Computed values

DFT (r2SCAN) gives diamond (C) a total magnetic moment per atom of 0.00 Bohr magnetons per atom.